DFT results

Q: What does AM05 give for a neutral calcium-on-indium antisite defect in rhombohedral SnIn2Pd4Ca (R-3m) (relative to the pure elements, supercell of 32 atoms) (remark: doubtful: it includes the strain energy of another functional's geometry)?
A: The defect formation energy is -0.3 eV.